Calculated properties

Calculations on aqueous B-N scission with F⁻ as the etching species (B(OH)₂-NHSiH₃ cluster for SiBN) (associative pathway, 3 additional explicit waters, etchant concentration 1 mol/L) with DLPNO-CCSD(T)/CBS//B3LYP-D4 plus ωB97M-V/SMD solvation (remark: this method missed its lab check; in ωB97M-V/SMD it lies below a neighboring minimum, so is no barrier from that side) yield a relative free energy of the second transition structure (H transfer) at 25 °C, with the sum of the isolated reactants set to zero of 70.0 kJ/mol.
Calculations on the aqueous cleavage of the Si-O bond of Si(OH)2F-OH by H3PO4 (3 further explicit waters, etchant at 1 mol/L, associative path) with PBE0-D3(BJ)/SMD//B3LYP-D4 (remark: this method missed its lab check; in ωB97M-V/SMD it lies below a neighboring minimum, so is no barrier from that side) yield a relative free energy of the second transition structure (H transfer) at 25 °C, with the sum of the isolated reactants set to zero of 25.5 kJ/mol.
With ωB97M-V/C-PCM//B3LYP-D4, we obtain for the aqueous cleavage of the Si-O bond of Si(OSiH3)2(OH)-OSiH3 (a cluster model of SiO2) by water (helped by H2SO4) (3 further explicit waters, etchant at 1 mol/L, its parts already together, associative path) (remark: this method missed its lab check; in ωB97M-V/SMD it lies below a neighboring minimum, so is no barrier from that side) a relative free energy of the second transition structure (H transfer) at 25 °C, with the sum of the isolated reactants set to zero of 66.1 kJ/mol.
Calculations on the aqueous cleavage of the Si-N bond of Si(NHSiH3)2(NH2)-NH2 (a cluster model of silicon nitride) by acid hydrolysis with H3O⁺ (3 further explicit waters, etchant at 1 mol/L, associative path) with ωB97M-V/C-PCM//B3LYP-D4 (remark: this method missed its lab check; in ωB97M-V/SMD it lies below a neighboring minimum, so is no barrier from that side) yield a relative free energy of the second transition structure (H transfer) at 25 °C, with the sum of the isolated reactants set to zero of -1.1 kJ/mol.
With PBE0-D3(BJ)/SMD//B3LYP-D4, we obtain for the aqueous cleavage of the Ga-As bond of Ga(OH)2(H2O)-AsH2 (a cluster model of GaAs) by water (no further explicit waters, etchant at 1 mol/L, hydrolysis) (remark: this method missed its lab check; no saddle was found, so a constrained structure stands in for it; includes the metal's uptake of water; the metal may hold too few waters) a ΔG(isolated reactants → transition state 2) for cleavage of the Ga–As bond at 25 °C of 78.6 kJ/mol.
Calculations on Ge-N scission by HF at an oxidized Ge nitride surface (aqueous, cluster model Ge(OH)₃-NH₂) (associative pathway, 3 additional explicit waters, etchant concentration 1 mol/L) with ωB97M-V/C-PCM//B3LYP-D4 (remark: this method missed its lab check; a structure keeps a stray imaginary mode) yield a ΔG(isolated reactants → transition state 2) for cleavage of the Ge–N bond at 25 °C of -10.1 kJ/mol.
With r²SCAN-D4/SMD//B3LYP-D4, we obtain for the rupture of the Si–N linkage of Si(OH)₃–NHSiH₃ (a molecular model of silicon nitride) on reaction with the F⁻ ion in water (1 further explicit water, etchant at 1 mol/L, associative path) (remark: this method missed its lab check; in ωB97M-V/SMD it lies below a neighboring minimum, so is no barrier from that side; with so few waters the separated reactants lie too high, so the etchant seems too reactive) a relative free energy of the second transition structure (H transfer) at 25 °C, with the sum of the isolated reactants set to zero of 17.1 kJ/mol and a G_rel of the 3rd TS (Si–N bond scission with H transfer, T = 25 °C, zero at isolated reactants) of 16.2 kJ/mol.
Calculations on the aqueous-phase hydrolysis of the Al-As linkage by H₃O⁺ in the AlCl₂(H₂O)-AsH₂ cluster representing AlAs (reactants plus 3 explicit H2O, etchant conc. 1 M, hydrolysis route) with ωB97M-V/SMD//B3LYP-D4 (remark: this method missed its lab check; in ωB97M-V/SMD it lies below a neighboring minimum, so is no barrier from that side; includes the metal's uptake of water; the metal may hold too few waters) yield a ΔG(isolated reactants → transition state 2) for cleavage of the Al–As bond at 25 °C of -65.0 kJ/mol.
Calculations on the aqueous cleavage of the Sn-O bond of Sn(CH3)(OH)2-OSn(OH)2CH3 (a cluster model of a tin-oxo resist) by two HF (3 additional explicit water molecules, 1 M preassociated etchant, incoming ligand binds to the metal first) with ωB97M-V/SMD//B3LYP-D4 (remark: this method missed its lab check; in ωB97M-V/SMD it lies below a neighboring minimum, so is no barrier from that side; includes the metal's uptake of water; the metal may hold too few waters; forms with a further bridge, which can be much lower, were left out) yield a G(TS2, 2 H transfers) − G(separated reactants) at 25 °C of -26.4 kJ/mol.
With ωB97M-V/SMD//B3LYP-D4, we obtain for H₃O⁺-mediated hydrolytic rupture of the Ge–N bond of the oxidized germanium nitride surface model Ge(OH)₃-NH₂ in aqueous acid (associative pathway, 3 additional explicit waters, etchant concentration 1 mol/L) (remark: this method missed its lab check; in ωB97M-V/SMD it lies below a neighboring minimum, so is no barrier from that side) a relative free energy of the second transition structure (H transfer) at 25 °C, with the sum of the isolated reactants set to zero of -12.8 kJ/mol.
Calculations on the wet-etch reaction in which aqueous OH⁻ breaks the Si-Si bond of silicon modeled as a Si(SiH₃)₂F-SiH₃ cluster (associative pathway, 3 additional explicit waters, etchant concentration 1 mol/L) with LC-ωPBE-D3(BJ)/SMD//B3LYP-D4 (remark: this method missed its lab check; no saddle was found, so a constrained structure stands in for it) yield a G(TS2) − G(separated reactants) for the Si–Si bond-breaking step at 25 °C of 33.9 kJ/mol.
With r²SCAN-D4/SMD//B3LYP-D4, we obtain for the reaction of HF with Si(NH₂)₃–NHSi(CH₃)₃ (model compound for SiCN) that cleaves the Si–N linkage in aqueous solution (associative pathway, 3 additional explicit waters, etchant concentration 1 mol/L) (remark: this method missed its lab check; in ωB97M-V/SMD it lies below a neighboring minimum, so is no barrier from that side) a relative free energy of the second transition structure (H transfer) at 25 °C, with the sum of the isolated reactants set to zero of -27.2 kJ/mol.
Calculations on the aqueous oxidation of the Si-H bond of Si-H at a corner of a ten-atom cage cut from silicon and capped with H, as on a (111) face (a cluster model of silicon) by HO2⁻ (3 further explicit waters, etchant at 1 mol/L, multistep oxidation) with ωB97M-V/SMD//B3LYP-D4 (remark: this method missed its lab check; probably too high, as this functional overestimates saddles with a long O-O bond) yield a free energy of the second transition state (formation of the H-O bond with cleavage of the Si-H and O-O bonds) with respect to the isolated reactants at 25 °C of 86.9 kJ/mol.
With LC-ωPBE-D3(BJ)/SMD//B3LYP-D4, we obtain for the aqueous cleavage of the Si-O bond of Si(OH)3-OB(OH)3⁻ (a cluster model of borosilicate glass) by HF with H3O⁺ (3 additional explicit water molecules, 1 M preassociated etchant, associative pathway) (remark: this method missed its lab check; in ωB97M-V/SMD it lies below a neighboring minimum, so is no barrier from that side) a relative free energy of the second transition structure (H transfer) at 25 °C, with the sum of the isolated reactants set to zero of 0.3 kJ/mol and a ΔG(TS4) vs. separated reactants (H transfer, 25 °C) of -2.3 kJ/mol.
With ωB97M-V/SMD//B3LYP-D4, we obtain for the aqueous-phase scission of the Si-O linkage by HF in the Si(OSiH₃)₂(CH₃)-OSiH₃ cluster representing a low-κ SiCOH dielectric (associative pathway, 3 additional explicit waters, etchant concentration 1 mol/L) (remark: this method missed its lab check; in ωB97M-V/SMD it lies below a neighboring minimum, so is no barrier from that side) a Gibbs free energy ΔG at 25 °C of the second transition state, in which the Si–O bond breaks and H is transferred, referenced to infinitely separated reactants of 61.3 kJ/mol.
Calculations on the aqueous cleavage of the Si-O bond of SiH2(SiH3)-OH (a cluster model of silicon) by HF with H3O⁺ (3 additional explicit water molecules, 1 M preassociated etchant, associative pathway) with PBE0-D3(BJ)/SMD//B3LYP-D4 (remark: this method missed its lab check; no saddle was found, so a constrained structure stands in for it) yield a ΔG(isolated reactants → transition state 2) for cleavage of the Si–O bond at 25 °C of 20.0 kJ/mol.
With ωB97M-V/SMD//B3LYP-D4, we obtain for the aqueous oxidation of the Si-H bond of SiH-H on an edge of a ten-atom cage cut from silicon and capped with H, as on a (100) face (a cluster model of silicon) by HO2⁻ (3 further explicit waters, etchant at 1 mol/L, multistep oxidation) (remark: this method missed its lab check; probably too high, as this functional overestimates saddles with a long O-O bond) a TS2 free energy relative to the sum of the isolated reactants (H-O forms as Si-H and O-O break with H transfer, T = 25 °C) of 77.1 kJ/mol.
Calculations on the aqueous cleavage of the B-O bond of B(OH)2-OSi(OH)3 (a cluster model of borosilicate glass) by acetic acid (associative pathway, 3 additional explicit waters, etchant concentration 1 mol/L) with ωB97M-V/SMD//B3LYP-D4 (remark: this method missed its lab check; in ωB97M-V/SMD it lies below a neighboring minimum, so is no barrier from that side) yield a relative free energy of the second transition structure (H transfer) at 25 °C, with the sum of the isolated reactants set to zero of 52.9 kJ/mol.
Calculations on silicon–oxygen bond rupture in a cluster model of P2O5–SiO2 glass, SiF₃-OPO(OH)₂, through acid hydrolysis with the H₃O⁺ ion in aqueous media (associative pathway, 3 additional explicit waters, etchant concentration 1 mol/L) with LC-ωPBE-D3(BJ)/SMD//B3LYP-D4 (remark: this method missed its lab check; in ωB97M-V/SMD it lies below a neighboring minimum, so is no barrier from that side; probably too high, as the hydronium must stay beside the bond) yield a G(TS2, 2 H transfers) − G(separated reactants) at 25 °C of 6.5 kJ/mol.
With ωB97M-V/C-PCM//B3LYP-D4, we obtain for the aqueous cleavage of the Si-N bond of Si(NH2)3-N(SiH3)2 (a cluster model of silicon nitride) by NH3 (3 further explicit waters, etchant at 1 mol/L, associative path) (remark: this method missed its lab check; in ωB97M-V/SMD it lies below a neighboring minimum, so is no barrier from that side) a free energy of the second transition state (formation of the Si–N bond) relative to the isolated reactants at 25 °C of 74.6 kJ/mol.
With ωB97M-V/C-PCM//B3LYP-D4, we obtain for the aqueous reaction of water with the SiO₂ model cluster SiF₃-OSi(OH)₃ that breaks the Si–O bond (3 additional explicit water molecules, pure water, associative mechanism) (remark: this method missed its lab check; in ωB97M-V/SMD it lies below a neighboring minimum, so is no barrier from that side) a relative free energy of the second transition structure (H transfer) at 25 °C, with the sum of the isolated reactants set to zero of 13.3 kJ/mol.
With ωB97M-V/C-PCM//B3LYP-D4, we obtain for B–O bond scission via acidic hydrolysis with H₃O⁺(aq) in the BF₂–OSi(OH)₃ cluster model of borosilicate glass (associative pathway, 3 additional explicit waters, etchant concentration 1 mol/L) (remark: this method missed its lab check; in ωB97M-V/SMD it lies below a neighboring minimum, so is no barrier from that side; probably too high, as the hydronium must stay beside the bond) a relative free energy of the second transition structure (H transfer) at 25 °C, with the sum of the isolated reactants set to zero of 23.3 kJ/mol.
Calculations on the aqueous cleavage of the Si-N bond of Si(OH)3-N(SiH3)2 (a cluster model of silicon nitride) by water (helped by NH4⁺) (associative pathway, 3 additional explicit waters, etchant concentration 1 mol/L) with LC-ωPBE-D3(BJ)/SMD//B3LYP-D4 (remark: this method missed its lab check; in ωB97M-V/SMD it lies below a neighboring minimum, so is no barrier from that side) yield a free energy at 25 °C of the transition state TS2 for Si–N cleavage with 2-fold H transfer relative to the reactants at infinite separation of 82.0 kJ/mol.
Calculations on the HF-mediated hydrolysis of the Si–Br bond on halogen-etched silicon in aqueous media (cluster model: Si(SiH₃)₃–Br) (associative pathway, 3 additional explicit waters, etchant concentration 1 mol/L) with ωB97M-V/SMD//B3LYP-D4 (remark: this method missed its lab check; in ωB97M-V/SMD it lies below a neighboring minimum, so is no barrier from that side) yield a free energy at 25 °C of the transition state TS2 for Si–Br cleavage with 2-fold H transfer relative to the reactants at infinite separation of 22.4 kJ/mol.
Calculations on the aqueous-phase scission of the Si-O linkage by HF in the Si(CH₃)₂(OH)-OSiH₃ cluster representing a low-κ SiCOH dielectric (associative pathway, 3 additional explicit waters, etchant concentration 1 mol/L) with DLPNO-CCSD(T)/CBS//B3LYP-D4 plus ωB97M-V/SMD solvation (remark: this method missed its lab check; in ωB97M-V/SMD it lies below a neighboring minimum, so is no barrier from that side) yield a relative free energy of the second transition structure (H transfer) at 25 °C, with the sum of the isolated reactants set to zero of 78.7 kJ/mol and a G_rel of the 3rd TS (Si–O bond scission with H transfer, T = 25 °C, zero at isolated reactants) of 78.6 kJ/mol.
With ωB97M-V/SMD//B3LYP-D4, we obtain for the rupture of the Si–N linkage upon OH⁻ attack on Si(OH)₃–NH₂ (a molecular model of silicon nitride) in aqueous media (no further explicit waters, etchant at 1 mol/L, associative path) (remark: this method missed its lab check; in ωB97M-V/SMD it lies below a neighboring minimum, so is no barrier from that side; with so few waters the separated reactants lie too high, so the etchant seems too reactive) a ΔG(isolated reactants → transition state 2) for cleavage of the Si–N bond at 25 °C of -21.5 kJ/mol.
Calculations on the aqueous cleavage of the Si-N bond of SiF3-NHSiH3 (a cluster model of silicon nitride) by HF with H3O⁺ (3 further explicit waters, etchant at 1 mol/L, its parts already together, associative path) with LC-ωPBE-D3(BJ)/SMD//B3LYP-D4 (remark: this method missed its lab check; in ωB97M-V/SMD it lies below a neighboring minimum, so is no barrier from that side) yield a relative free energy of the second transition structure (H transfer) at 25 °C, with the sum of the isolated reactants set to zero of 20.0 kJ/mol.
Calculations on the reaction of H₃PO₄ with Si(OH)₃–OSiH₃ (model compound for SiO₂) that cleaves the Si–O linkage in aqueous solution (associative pathway, 3 additional explicit waters, etchant concentration 1 mol/L) with PBE0-D3(BJ)/SMD//B3LYP-D4 (remark: this method missed its lab check; in ωB97M-V/SMD it lies below a neighboring minimum, so is no barrier from that side) yield a relative free energy of the second transition structure (H transfer) at 25 °C, with the sum of the isolated reactants set to zero of 62.0 kJ/mol and a G_rel of the 3rd TS (Si-O bond-breaking step, T = 25 °C, zero at isolated reactants) of 68.0 kJ/mol.
Calculations on hydrolytic Si-O cleavage of SiF₃-OB(OH)₂ (a cluster representing borosilicate glass) by liquid water (3 additional explicit water molecules, pure water, associative mechanism) with ωB97M-V/SMD//B3LYP-D4 (remark: this method missed its lab check; in ωB97M-V/SMD it lies below a neighboring minimum, so is no barrier from that side) yield a relative free energy of the second transition structure (H transfer) at 25 °C, with the sum of the isolated reactants set to zero of 5.9 kJ/mol and a free energy of the Si–O bond-breaking transition state TS4 relative to the isolated reactants at 25 °C of 15.7 kJ/mol.
Calculations on the aqueous cleavage of the Si-O bond of Si(OSiH3)2F-OSiH3 (a cluster model of SiO2) by H2SO4 (3 further explicit waters, etchant at 1 mol/L, its parts already together, associative path) with ωB97M-V/SMD//B3LYP-D4 (remark: this method missed its lab check; in ωB97M-V/SMD it lies below a neighboring minimum, so is no barrier from that side) yield a relative free energy of the second transition structure (H transfer) at 25 °C, with the sum of the isolated reactants set to zero of 66.5 kJ/mol and a G_rel of the 3rd TS (Si-O bond-breaking step, T = 25 °C, zero at isolated reactants) of 73.2 kJ/mol.
With PBE0-D3(BJ)/SMD//B3LYP-D4, we obtain for the aqueous oxidation of the In-P bond of InCl2(H2O)-PH2 (a cluster model of InP) by Br2 (3 further explicit waters, etchant at 1 mol/L, multistep oxidation) (remark: this method missed its lab check; the vibrations don't confirm a saddle; includes the metal's uptake of water; the metal may hold too few waters) a ΔG(isolated reactants → transition state 2) for cleavage of the In–P bond at 25 °C of -136.5 kJ/mol.
With ωB97M-V/SMD//B3LYP-D4, we obtain for the wet-etch reaction in which liquid water breaks the Si-Si bond of silicon modeled as a SiH₂(OH)-SiF₃ cluster (3 additional explicit water molecules, pure water, associative mechanism) (remark: this method missed its lab check; in ωB97M-V/SMD it lies below a neighboring minimum, so is no barrier from that side) a relative free energy of the second transition structure (H transfer) at 25 °C, with the sum of the isolated reactants set to zero of 41.6 kJ/mol, a Gibbs energy of the third transition state relative to the separated reactants (Si-Si breaks, 25 °C) of 49.1 kJ/mol and a ΔG_TS4 relative to the sum of the isolated reactants (transfer of 2 H, T = 25 °C) of 23.5 kJ/mol.